DFT results

W(110), with half a layer of O in threefold hollows (2×1), MoO2Cl2 adsorbed on a full inhibitor layer of (dimethylamino)trimethylsilane (bound by SiMe3(NMe2) → SiC3H9* + C2H6N*; 1.2 per nm²), less one molecule per cell,, 1.70 nm² cell by transition-state theory on optB88-vdW//r²SCAN+rVV10 (remark: not checked against measurements; with estimated vibrations) -> Arrhenius activation energy of molecular desorption at 400 °C 1.88 eV, log10 of the first-order rate constant for molecular desorption in s⁻¹ at 250 °C 0.1, log10 of the first-order rate constant for molecular desorption in s⁻¹ at 400 °C 4.2, log10 of the first-order rate constant for molecular desorption in s⁻¹ at 550 °C 6.7
amorphous SiO2 with 4.1 OH per nm², reaction O-H* + HfCl4 → O-HfCl3* + HCl at a full inhibitor layer of bis(dimethylamino)dimethylsilane (bound by SiMe2(NMe2)2 + H* → SiC4H12N* + C2H7N; 2.1 per nm²), 1.45 nm² cell, gas at 10 Pa by transition-state theory on optB88-vdW//r²SCAN+rVV10 (remark: not checked against measurements; from a constrained structure, not a true saddle; one patch of a glass that a learned potential made; the slab has a lower form; the top may be a constrained point on the way into the layer; with estimated vibrations) -> log10 of the reactive sticking coefficient at 250 °C -0.3
clean TiN (100) facet, reaction C5H7N2* + H2 → IMe + H* at a full inhibitor layer of 1,3-dimethylimidazol-2-ylidene (bound by IMe → C5H7N2* + ½ H2; 3.4 per nm²), simulation cell cross-section 1.78 nm² by RPBE//r²SCAN+rVV10 (remark: r2SCAN+rVV10 missed its lab check on layers' densities and losses; a higher saddle may lie on the way) -> transition-state energy relative to the adsorbed state 1.09 eV, transition-state level, with the zero of energy at the separated reactants 1.12 eV
bare Ru(0001) slab, reaction Hf(NMe2)4 → C8H23HfN4* + H* (by C-H scission; Hf(NMe2)4 = tetrakis(dimethylamido)hafnium) at a full inhibitor layer of p-toluidine (bound by toluidine → C7H8N* + ½ H2; 1.9 per nm²), lateral cell area 1.57 nm², under 10 Pa of gas by transition-state theory on rev-vdW-DF2//r²SCAN+rVV10 (remark: not checked against measurements; an unconfirmed saddle; with estimated vibrations) -> log10(k/s⁻¹) from the adsorbed state at 250 °C -4.0
amorphous HfO2 surface with 6.7 F atoms per nm², reaction F* + HfCl4 → Cl* + HfFCl3 at a full inhibitor layer of aniline (bound by aniline → aniline*; 3.3 per nm²), less one molecule per cell,, simulation cell cross-section 1.19 nm² by r²SCAN+rVV10 (remark: not checked against measurements; one patch of a glass that a learned potential made; the slab has a lower form) -> transition-state level, with the zero of energy at the separated reactants -1.36 eV, transition-state energy relative to the adsorbed state 0.01 eV, ΔE_TS, inhibited minus uninhibited surface, each at its best site -0.23 eV, final-state energy with products adsorbed, relative to reactants at infinite separation -2.31 eV, ΔE_rxn (separated reactants → separated products) -0.11 eV
amorphous Si3N4 bearing 4.3 fluorine atoms and 4.3 NH groups per square nanometer, reaction Ru(EtCp)2 → Ru(EtCp)* + EtCp* (opening one of the surface's Si-N bonds; Ru(EtCp)2 = bis(ethylcyclopentadienyl)ruthenium), simulation cell cross-section 1.16 nm² by optB88-vdW//r²SCAN+rVV10 (remark: not checked against measurements; its edge-sharing tetrahedra may be unusually reactive; one patch of a glass that a learned potential made; the slab has a lower form) -> final-state energy with products adsorbed, relative to reactants at infinite separation 1.40 eV
bare Mo(110) slab, reaction CoCp2 → C10H9Co* + H* (by C-H scission; CoCp2 = bis(cyclopentadienyl)cobalt), lateral cell area 1.12 nm², under 10 Pa of gas by transition-state theory on rev-vdW-DF2//r²SCAN+rVV10 (remark: this method missed its lab check on sticking probabilities; crowded by its periodic images; the adsorbed molecule has a nearly broken bond) -> log10(r_net / s⁻¹) per site at 150 °C, competing reactions neglected 4.3, log10(r_net / s⁻¹) per site at 250 °C, competing reactions neglected 4.2, log10(r_net / s⁻¹) per site at 350 °C, competing reactions neglected 4.2, log10(r_net / s⁻¹) per site at 450 °C, competing reactions neglected 4.2
amorphous MoO3 with 4.1 OH per nm² (a model of molybdenum's native oxide), reaction O-[C6H11]* + Hf(NMe2)4 → O-Hf(NMe2)3* + [C6H11]NMe2 (Hf(NMe2)4 = tetrakis(dimethylamido)hafnium) at a full inhibitor layer of 3-hexyne (bound by hexyne + H* → C6H11*; 2.7 per nm²), less one molecule per cell,, 1.46 nm² cell, gas at 10 Pa by transition-state theory on r²SCAN+rVV10 (remark: not checked against measurements; from a constrained structure, not a true saddle; its electronic state is in doubt; one patch of a glass that a learned potential made; with estimated vibrations) -> log10(r_net / s⁻¹) per site at 150 °C, competing reactions neglected -4.1, log10(r_net / s⁻¹) per site at 250 °C, competing reactions neglected -4.0, log10(r_net / s⁻¹) per site at 350 °C, competing reactions neglected -3.9
bare Cu(111), reaction [C6H6N]* + Ir(MeCp)(chd) → MeCp* + [C6H6N]Ir(chd) (Ir(MeCp)(chd) = (1,3-cyclohexadiene)(methylcyclopentadienyl)iridium) at a full inhibitor layer of aniline (bound by aniline → C6H6N* + ½ H2; 5.4 per nm²), 1.48 nm² cell by optB88-vdW//r²SCAN+rVV10 (remark: not checked against measurements; a surface atom is drawn up, over an unknown barrier; an inhibitor lifts off the surface, over an unknown barrier; from a constrained structure, not a true saddle) -> transition-state level, with the zero of energy at the separated reactants 2.47 eV, transition-state energy relative to the adsorbed state 3.12 eV
hydroxylated hexagonal La2O3(0001), with 10.0 OH per nm², reaction O-H* + Hf(NMe2)4 → O-Hf(NMe2)3* + HNMe2 (Hf(NMe2)4 = tetrakis(dimethylamido)hafnium) at a full inhibitor layer of aniline (bound by aniline + OH* → C6H6N* + H2O; 3.3 per nm²), 1.20 nm² cell by HSE06-D3(BJ)//r²SCAN+rVV10 (remark: not checked against measurements; a higher saddle may lie on the way; an unconfirmed saddle; the slab has a lower form; the surface has many forms, and lower ones may exist) -> transition-state level, with the zero of energy at the separated reactants 1.40 eV, transition-state energy relative to the adsorbed state 2.25 eV, ΔE_TS, inhibited minus uninhibited surface, each at its best site 3.32 eV
hydroxylated rutile SnO2(110), with 4.7 terminal OH and 4.7 bridging OH per nm², reaction Ru(tmm)(CO)3 → Ru(tmm)(CO)2* + CO (Ru(tmm)(CO)3 = tricarbonyl(trimethylenemethane)ruthenium) at a full inhibitor layer of (dimethylamino)trimethylsilane (bound by SiMe3(NMe2) + H* → SiC3H9* + C2H7N; 2.3 per nm²), less one molecule per cell,, lateral cell area 1.29 nm², under 10 Pa of gas by transition-state theory on HSE06-D3(BJ)//r²SCAN+rVV10 (remark: not checked against measurements; an unconfirmed saddle; sensitive to the slab's thickness; with estimated vibrations) -> Arrhenius E_a of the reaction from the adsorbed state at 250 °C 1.83 eV, log10(k/s⁻¹) from the adsorbed state at 250 °C -3.7, log10(k_−1/s⁻¹) for the reverse step at 250 °C 8.7, log10 of the reactive sticking coefficient at 250 °C -15.1
a-WO3 surface (4.1 OH nm⁻²) representing the native oxide of tungsten, reaction [C4H9O3P]H* + MoO2Cl2 → [C4H9O3P]MoO2Cl* + HCl at a full inhibitor layer of butylphosphonic acid (bound by BuPO3H2 + OH* → PC4H10O3* + H2O; 1.4 per nm²), less one molecule per cell,, simulation cell cross-section 1.46 nm² by rev-vdW-DF2//r²SCAN+rVV10 (remark: not checked against measurements; a lower path may exist; from a constrained structure, not a true saddle; one patch of a glass that a learned potential made; the products lie above the transition state) -> transition-state level, with the zero of energy at the separated reactants -0.02 eV
bare Pt(111) slab, reaction MoCl5 → MoCl4* + Cl* at a full inhibitor layer of butanethiol (bound by BuSH → C4H9S* + ½ H2; 5.4 per nm²), lateral cell area 1.67 nm², under 10 Pa of gas by transition-state theory on r²SCAN+rVV10 (remark: not checked against measurements; an unconfirmed saddle; each molecule is taken to wait as the bound ion; includes a rearrangement of the surface; the adsorbed precursor is ionized, so this holds only at about one per cell; the inhibitors move aside, over an unknown barrier; the product can fall back, so it assumes a further step that takes 1 s; with estimated vibrations) -> log10(r_net / s⁻¹) per site at 250 °C, competing reactions neglected -17.9, log10(r_net / s⁻¹) per site at 400 °C, competing reactions neglected -16.8, log10(r_net / s⁻¹) per site at 550 °C, competing reactions neglected -16.2
bare cubic-phase TaN(100) with a distortion, reaction Mo(C6H6)2 → Mo(C6H6)* + C6H6*, simulation cell cross-section 1.54 nm² by rev-vdW-DF2//r²SCAN+rVV10 (remark: r2SCAN+rVV10 missed its lab check on barriers; a lower, reacted state exists; a structure isn't fully relaxed; from a constrained structure, not a true saddle; its electronic state is in doubt; the ideal slab's distortion is peculiar to this cell) -> transition-state energy relative to the adsorbed state -0.05 eV